Computed values

formula  space group  system  functional  lowest q = 0 optical phonon frequency ν_opt (minus sign if imaginary) [1/cm]
Mo6B3C  Amm2  -1.5% biaxial strain in the (001) plane, other dimensions held  SevenNet-0 (machine-learned potential)  42.33
1T-SiTe2  -  (0001) biaxial strain, ε = +2.4%  rVV10  76.33